First-principles data

According to r2SCAN+rVV10, the etch step (*O)3Si(OH) + HF(g) + HF(g) → (*O)3SiF + HF(g) + H2O(g) (HF replacing OH, with a second HF as the proton's relay) on α-quartz SiO2(10-10) with 7.6 vicinal silanols per nm² (1.31 nm² surface cell) has a Si–F distance of the newly created bond at the product geometry of 1.58 Å.

At the r2SCAN+rVV10 level, the etch step (*Ge)(*Si)(*SiH)SiF + HF(g) → (*Si)(*SiH)SiF2 + *GeH (HF breaking the Si-Ge back bond; Ge in place of one of the site's Si neighbours) on Si(100)-(2×1) passivated with one H per dimer atom (two per dimer) (1.18 nm² surface cell) shows an equilibrium length of the newly formed Si-F bond in the optimized product structure of 1.60 Å and an equilibrium length of the newly formed Ge-H bond in the optimized product structure of 1.54 Å.

At the r2SCAN+rVV10 level, the etch step (*N)2(*NH)SiF + HF(g) + H2O(g) → (*N)(*NH)SiF2 + *NH + H2O(g) (HF breaking the Si-N back bond (to *N), with H2O as the proton's relay) on β-Si3N4(0001) with 6.0 OH and 6.0 NH per nm² (1.50 nm² cell) (remark: the surface is metastable, as it has a lower form) shows an equilibrium length of the newly formed Si-F bond in the optimized product structure of 1.60 Å and an equilibrium length of the newly formed N-H bond in the optimized product structure of 1.02 Å.